* interstitial nitrogen near the interface between amorphous SiO2 and the underlying amorphous InGaZnO4, 1.8 Å into the amorphous InGaZnO4 from interface 2, bonded to 1 Ga + 2 O at charge +3, bonded to 1 In + 1 O + 1 Si + 1 Zn at charge -1: HSE (remark: one site in one model; not converged with the cell's size; this method missed its lab check) thermodynamic transition level ε(+3/+2) relative to the valence band maximum of amorphous InGaZnO4 1.20 eV, thermodynamic transition level (+3/+2), energy below the conduction band minimum of amorphous InGaZnO4 1.43 eV, thermodynamic transition level ε(+3/+2) relative to the valence band maximum of amorphous SiO2 2.36 eV, thermodynamic transition level (+3/+2), energy below the conduction band minimum of amorphous SiO2 5.11 eV